First-principles data

We ran DFT-HSE06 on HfFeCo4 (F-43m) and found that its largest single-site spin moment (m_max) is 3.335 μ_B.

We ran BEEF-vdW on a neutral missing carbon atom (VC) in Zr2PbC MAX phase (32-atom supercell) and found that its DOS within ~0.4 eV of EF is 0.516 states/eV per atom.

When a (101)-oriented surface of Ta5Mn4Fe (P4/mmm, #123) (8.9 Å thick film) is calculated with DFT-PBEsol (remark: doubtful), the E_surf is 3.49 J m-2.

When Al4S4TeSe (Cm, #8) is calculated with vdW-DF-cx (remark: doubtful: it includes the strain energy of another functional's geometry), the mixing energy relative to Al2S2Se and Al2S2Te in the C2/m structure is 6.315 meV/atom.

When LiBaInCl6 (P312, #149) is calculated with DFT-HSE06, the lattice constant a is 6.656 angstrom and the cell parameter along the c axis is 6.651 angstrom.

We ran DFT-PBEsol on a (100)-oriented surface of LaPdGe2Si (I4mm, #107) (11.1 Å thick film) and found that its DOS within ~0.2 eV of EF is 0.412 states/eV per atom.

When SnPb2CdTe4 (P2/m, #10) is calculated with DFT (LDA), the E_form is -0.31 eV atom⁻¹.

We ran DFT-r2SCAN on a (110)-oriented surface of Sc2RuNi (P4/mmm, #123) (13.5 Å thick film) and found that its DOS within ~0.2 eV of EF is 0.540 states/eV per atom.

When a (110)-oriented surface of V4CrMn3 (P4/mmm, #123) (4.0 Å thick film) is calculated with DFT-HSE06 (remark: doubtful: it includes the strain energy of another functional's geometry), the E_surf is 3.65 J m-2.

When Y5PdCu4 (P4/mmm) is calculated with r²SCAN+D3(BJ), the volume per atom is 20.5 A^3/atom.

When a (110)-oriented surface of Co2PtCu2 (Immm, #71) (8.4 Å thick film) is calculated with DFT-PBEsol, the DOS within ~0.2 eV of EF is 0.917 states/eV per atom, the spin polarization P close to the Fermi level is -58.65 % and the largest single-site spin moment (m_max) is 1.770 μ_B.

We ran MS1 on Ge3C2 (Imm2, #44) and found that its DOS within ~0.4 eV of EF is 0.050 states/eV per atom.

When Bi substituting for Ge (next to 4 Si) in SnSiGe2 (P-4m2) (1 in 16) is calculated with DFT-HSE06, the energy of substitution is 1.30 eV.

We ran DFT-HSE06 on a (100)-oriented surface of ScTiN (Pnma, #62) (10.6 Å thick film) (remark: doubtful: it includes the strain energy of another functional's geometry) and found that its E_surf is 1.75 J m-2.

We ran SevenNet-0 (machine-learned potential) on ZrV2Ru3 (P4/mmm, #123) (remark: without LO-TO splitting) and found that its highest optical phonon frequency at Γ is 258 cm^-1.

We ran DSH on a barium substitutional on sodium (BaNa) in NaBiF6 (sodium hexafluorobismuthate) (R-3, #148) (1 of 4 replaced) and found that its largest single-site spin moment (m_max) is 0.071 μ_B.